{"formula": "ligand stripping of Mo((CH₃)₃CN)2* to the mono-ligated Mo((CH₃)₃CN)* with (CH₃)₃CN* left adsorbed on Si-terminated Mo₅Si₃(110)", "xc": "rev-vdW-DF2", "remark": "this method missed its lab check; no saddle, as the path falls straight to the products", "E_a along the proposed path (from the adsorbed reactant) [eV]": 0.01}
{"formula": "reaction MoCp2Cl2* → MoCpCl2* + (Cp)* on Mo(110) precovered with 9.1 CO per nm²", "case": "A = 1.75 nm²", "xc": "r2SCAN+rVV10//rev-vdW-DF2", "remark": "the same calculation in rev-vdW-DF2 missed its lab check on clean surfaces' barriers; an adsorbed state may be short-lived; the barrier may be far too high, as the path may not begin at the reactant's lowest pose; no saddle, and the path may rise further", "E_a along the proposed path (from the adsorbed reactant) [eV]": 1.13}
{"formula": "the reaction Cu(acac)* → Cu* + acac* on Al/Cu-terminated θ-CuAl2(101)", "case": "acac: acetylacetonate", "xc": "r2SCAN+rVV10//rev-vdW-DF2", "remark": "the same calculation in rev-vdW-DF2 missed its lab check; the surface itself rearranges; no saddle, as the path falls straight to the products; the top lies below the separated reactants or products", "E_a along the proposed path (from the adsorbed reactant) [eV]": -0.09}
{"formula": "elementary step Al(CH₃CH(CH₂)CH₃)(C5H5)* -> Al(C5H5)* + CH₃CH(CH₂)CH₃* over Al-terminated Al₃Ti(110)", "xc": "r2SCAN+rVV10//rev-vdW-DF2", "remark": "the same calculation in rev-vdW-DF2 missed its lab check; no saddle, as the path falls straight to the products", "E_a along the proposed path (from the adsorbed reactant) [eV]": 0.18}